compound  space group  system  theory  remark  result  observed
BiClGaIn  P63mc  -  PBE+D3(BJ)  -  unit-cell edge length a 4.765 Å; unit-cell parameter c 12.86 Å; volumetric mass density 5.633 g/cm^3; mean nearest-neighbour distance 2.735 Å  -
α-Br3CsPb  -  +1% biaxial strain in the (111) plane  WC  -  calculated direct band gap 1.659 eV  -
HfSeSi  P4/nmm  +1% biaxial strain in the (001) plane  PBEsol  -  avg. in-plane stress (+ = tension) 2.207 GPa  -
O2Si  Ima2  +1.6% biaxial strain in the (001) plane, other dimensions held  WC  -  average electron effective mass 0.61 m_0  O2Si (amorphous): electron mass = 0.5 m_e (film, tunnelling effective mass, thermally grown thin oxide, Fowler-Nordheim tunnelling)
As3BiSn6  R-3m  -  r2SCAN+D3(BJ)  -  heat of formation 0.27 eV atom⁻¹  -
CoNi2PtRu4  P4/mmm  -  r2SCAN  -  electronic DOS in a window of about ±0.2 eV centered on the Fermi energy 1.043 states/eV per atom; spin polarisation in the vicinity of the Fermi level 6.98 %; maximum local spin moment 1.938 μ_B  -
TiMo3Ge8  Pm  -2% uniaxial strain along [100]  PBE  -  calculated electronic band gap 0.00 eV  -
tetragonal BaO3Ti  -  -4.5% uniaxial strain along [001]  PBE  -  average transverse strain 1.019 %  -
BiLi2O6Sb  R3  -  MACE-MPA-0 (machine-learned potential)  -  heat of formation -1.59 eV atom⁻¹  -
HgTe3Zn2  P63mc  -  PBEsol  -  V/N 30.0 Å³ per atom  -
TiSiO4  P63  on the lattice of GeSiO4  PBE  doubtful  average electron effective mass 4.04 m_0  -
Co5Fe6Ni  Pmmm  +1.6% uniaxial strain along [010]  LDA  -  total magnetic moment per atom 2.13 μ_B/atom  -
Fe2S4Zn  Fd-3m  -  PBEsol  -  total magnetic moment per atom 0.29 μ_B/atom  -
AlGa2InSb4  Pmm2  -2.4% biaxial strain in the (001) plane  r2SCAN  -  total energy per atom referenced to zero strain 9.522 meV per atom; avg. in-plane stress (+ = tension) -2.147 GPa  -
NaLiAs2F12  R-3m  at 4.5 GPa  PET-MAD-S 1.6 (machine-learned potential)  -  V/N 13.1 Å³ per atom  -
B2 NiSi  Pm-3m  -  PBEsol  -  volumetric mass density 6.527 g/cm^3; mean nearest-neighbour distance 2.429 Å; unit-cell edge length a 2.805 Å; average nearest-neighbor distance at the 8-coordinate Ni site 2.429 Å  NiSi (B31 (MnP type), Pnma): density = 5.86 g/cm³